First-principles data

Calculations on one impact of a neutral 15 eV Ar atom on reconstructed, unterminated β-Si3N4(0001) slab (perpendicular impact 0.1 Å from the topmost atom (N), trajectory 0.10 Å from N at the top and 1.47 Å from Si at −0.6 Å relative to the top, substrate T = 0 K, at the time of greatest force on the projectile) with RPBE on r2SCAN geometries (remark: not checked against measurements; one trajectory, not a mean) yield a potential energy (relative to the slab at rest and the projectile far away) of 6.22 eV.
With PBEsol on r2SCAN geometries, we obtain for one impact of a neutral 25 eV Ar atom on silanol-bearing (4.9 single SiOH per nm²) α-cristobalite SiO2(101) given 2.5 HCl per nm² (incident along the normal, on a line that passes 1.64 Å from O 0.3 Å below the top and 1.97 Å from H at the top, slab at 0 K, at the moment of the greatest force on the projectile) (remark: not checked against measurements; one trajectory, not a mean) a potential energy (relative to the slab at rest and the projectile far away) of 12.79 eV.
With DFT-r2SCAN, we obtain for one impact of a neutral 50 eV Ar atom on Si(100)-(2×1), with one F on each dimer atom (incident at 75° from the normal, on a line that passes 0.63 Å from F 1.5 Å above the top and 1.83 Å from F 1.5 Å above the top, slab at 0 K, at the moment of the greatest force on the projectile) (remark: not checked against measurements; one trajectory, not a mean) a potential energy (relative to the slab at rest and the projectile far away) of 13.64 eV.
Calculations on one impact of a neutral 5 eV Cl atom on bare (-111)-oriented monoclinic HfO2 surface (normal incidence, impact line 0.80 Å from an O atom 1.2 Å below the top and 1.59 Å from a Hf atom 1.2 Å below the top, slab at 0 K, at peak force on the projectile) with PBEsol on r2SCAN geometries (remark: not checked against measurements; one trajectory, not a mean) yield a potential energy (relative to the slab at rest and the projectile far away) of 2.32 eV.